Simulation summary

Within r2SCAN+rVV10, a vacuum-separated HfO2 (100) slab containing 6 cation layers and constructed from the monoclinic structure (space group P21/c) (surface cell: 1 × 2, adsorbates: none) (remark: not checked against measurements) is found to have a surface stress f along the 5.18 Å cell axis (f > 0 for tension) of 0.77 N/m, an in-plane surface stress normal to the 5.18 Å lattice vector (positive = tensile) of -0.31 N/m and an absolute in-plane shear surface stress parallel to the 5.18 Å cell edge of 0.01 N/m.

Within transition-state theory on optB88-vdW//r2SCAN+rVV10, Mo(CO)6 adsorbed on a full inhibitor layer of 1-octanethiol (bound by OctSH + OH* → C8H17S* + H2O; 4.5 per nm²) on a-Al2O3 slab with 7.2 surface OH per nm² (1.11 nm² slab cell, gas phase at 10 Pa) (remark: not checked against measurements; one patch of a glass that a learned potential made; the slab has a lower form; with estimated vibrations) is found to have a base-10 logarithm of the equilibrium fractional coverage of the intact adsorbate at 250 °C, without reactions of -7.4.

An In atom (neighbours O at 2.07, 2.08, 2.19, 2.29, 2.31 and 2.34 Å; nearest metal Ga at 3.20 Å) in a-In–Ga–Zn–O with cation ratio In:Ga:Zn = 2:2:1 (pristine structure from quench run 1) was studied in LAK ΔSCF on r2SCAN geometries (remark: not checked against measurements; a learned potential made the glass), where its In 3d XPS binding energy shift vs. the mean over In atoms in the defect-free film equals 0.14 eV.

Within PBE0-D3(BJ)/SMD//B3LYP-D4, the aqueous Ge(GeH3)F2–H + F⁻ reaction (Ge–H scission, cluster model of germanium) (explicit solvation by 3 further H2O, 1 mol dm⁻³ etchant, by an associative mechanism) (remark: this method missed its lab check; no saddle was found, so a constrained structure stands in for it; in ωB97M-V/SMD it lies below a neighboring minimum, so is no barrier from that side) is found to have a ΔG_TS1 relative to the sum of the isolated reactants (Ge–F bond making, T = 25 °C) of 34.7 kJ/mol.